Simulation summary

Nb3TaGa4O16 in I-42m; r²SCAN; E_f: -2.52 eV per atom
Ge2SiC3 in Cm, (010) surface, 9.6 Å film; SCAN; EA: 4.58 eV
gallium monosulfide in P6_3mc, two-dimensional crystal, 2-layer stack; RPBE+D3; electron effective mass: 0.55 m_0
vacancy-ordered double perovskite cesium hexabromoplatinate(IV), indium atom occupying a platinum lattice site (In_Pt), 1 of 4 replaced; r²SCAN; substitution energy: -1.25 eV